Simulation summary

[LDA on r2SCAN+rVV10 geometries] a shorted capacitor of polar (Pca21) Hf0.5Zr0.5O2 (001) between W(110) electrodes, 8 cation planes thick, ordered alloy, bcc W strained to fit the film, abrupt single-domain model, polarization counted from cubic fluorite, with 1 O added for each outermost cation at its top interface, polarized away from the top interface (remark: not checked against measurements): out-of-plane electric field in the film (negative if it opposes the polarization) = 0.1 MV/cm